Calculated properties

crystal; space group; system; functional; remark; result
MoRu10Co; R-3; Ir substituting for Co, 1 in 4; vdW-DF3-opt1; -; DOS within ~0.4 eV of EF 1.102 states/eV per atom
LiCuGa2Se4; I-42m; Te substituting for Se, 5% Te; HSE06 hybrid DFT; -; "calculated largest Eg near the Fermi energy 1.505 eV; calculated occupied-unoccupied gap 1.505 eV"
SrH2S2; P-3m1; neutral hydrogen vacancy (VH), 45 atoms per supercell; PBEsol+SOC; doubtful: differences from other cells or methods may come from unequal k-meshes, smearings or other settings; highest spin magnetic moment among all atomic sites 0.442 Bohr magnetons
Ta9Ni2S6; P-62m; -; OFR2; -; DOS within ~0.4 eV of EF 0.453 states/eV per atom
NaAgC2 (110); P4/mmm; 10.5 Å slab; HSE06 hybrid DFT; -; ionization potential (IP) 6.07 eV
La2RhNiB2N2; P-4m2; -; HSE06 hybrid DFT; -; DOS within ~0.4 eV of EF 0.225 states/eV per atom
KTlTeSe4; Cm; neutral Te vacancy, 28-atom cell; HSE06 hybrid DFT; -; "calculated largest Eg near the Fermi energy 1.186 eV; calculated occupied-unoccupied gap 0.000 eV"
SrRuRhP2; I-4m2; -; r2SCAN meta-GGA; -; cell volume per atom 18.6 Å³/atom
ScNiGa5; P4/mmm; neutral nickel vacancy (VNi), 28 atoms per supercell; DFT (PBEsol); -; DOS within ~0.4 eV of EF 0.366 states/eV per atom
BaPdO3; C2/m; (100) surface, 9.7 Å film; r2SCAN+rVV10; -; electron affinity χ 2.21 eV
AuO; C2/c; neutral oxygen vacancy (VO), 32 atoms per supercell; r2SCAN meta-GGA; -; "mean outward relaxation of the nearest neighbours around the defect -0.319 angstrom; largest displacement of a host atom 0.760 angstrom"
Sc2C; P-3m1; hafnium-for-scandium substitution (HfSc), sublattice concentration 1/18; SG4; -; DOS within ~0.4 eV of EF 0.819 states/eV per atom
Ga3Bi; P4mm; -; mBEEF; -; DOS within ~0.4 eV of EF 0.433 states/eV per atom
NbW2Mo4 (110); Fmmm; 5.1 Å slab; r2SCAN meta-GGA; -; calculated band gap Eg 0.00 eV
ordered Cs0.5K0.5CdP (11-20); P-3m1; 4.4 Å slab; DFT-LDA; -; electron affinity χ 1.40 eV
Ti2CuAl4 (11-20); R3m; 5.6 Å slab; HSE12; doubtful: it includes the strain energy of another functional's geometry; surface energy 1.35 J m-2
NaFeO6I (11-20); P312; 5.0 Å slab; PBEsol+U; -; net spin moment 0.44 μB per atom
Zr2SiGeO8; I-4m2; -; SCAN+rVV10; -; cell volume per atom 11.3 Å³/atom
Cd5HgO6; C2/m; -; r2SCAN meta-GGA; -; "lattice parameter along the a axis 5.806 angstrom; cell parameter along the b axis 10.03 angstrom; unit-cell parameter c 5.803 angstrom; calculated density 8.965 g/cc; average nearest-neighbor distance ⟨dNN⟩ 2.331 angstrom; conventional unit-cell parameter β 109.7 °"
NbW2MoS8; Imm2; neutral sulfur vacancy (VS) (site 3 of 4), 24-atom supercell, referenced to the pure elements; rVV10; -; E_f 3.46 eV
Ba8IrO2; P-1; neutral Ba vacancy (4-fold site), 33-atom cell; HISS; -; DOS within ~0.4 eV of EF 0.707 states/eV per atom
cubic Laves phase TaCr2; -; gold-for-chromium substitution (AuCr), sublattice concentration 1/16; HSE06 hybrid DFT; -; DOS within ~0.4 eV of EF 0.584 states/eV per atom
MnCoSn4; -; slab model of the (100) surface, ~10 Å thick, outermost Sn replaced by In; DFT (PBEsol); -; WF 4.05 eV
AuNiBi; F-43m; aluminum-for-nickel substitution (AlNi), sublattice concentration 1/8; SevenNet-l3i5 (machine-learned potential); -; energy of substitution -0.47 eV
ScRhGe (010); Pnma; 6.2 Å slab; r2SCAN meta-GGA; -; DOS within ~0.2 eV of EF 0.534 states/eV per atom
HfPtPdCu (100); I-4m2; 9.9 Å slab; HSE06 hybrid DFT; doubtful: it includes the strain energy of another functional's geometry; surface energy 2.15 J m-2
SrPdAl3 (100); I4mm; 6.5 Å slab; HSE06 hybrid DFT; -; calculated band gap Eg 0.00 eV
Al8N4P2SbAs; Pm; -; DFT (PBEsol); -; DOS within ~0.4 eV of EF 0.224 states/eV per atom
Ti4Mo4C3N5; P3m1; tungsten-for-molybdenum substitution (WMo) (site 2 of 4), with 8.33% tungsten; HSE06 hybrid DFT; -; DOS within ~0.4 eV of EF 0.360 states/eV per atom
KCdCO3F; P-6c2; chlorine-for-oxygen substitution (ClO), sublattice concentration 1/18; MACE-MPA-0+D3(BJ) (machine-learned potential); -; energy of substitution 2.13 eV
VCoPtPd; I-4m2; neutral Co vacancy, 32-atom cell, from the pure elements; DFT (PBEsol); doubtful; E_f 1.51 eV
Ti3Ni; Pm-3n; Mo substituting for Ti, 1 in 24; r2SCAN meta-GGA; -; energy of substitution -0.26 eV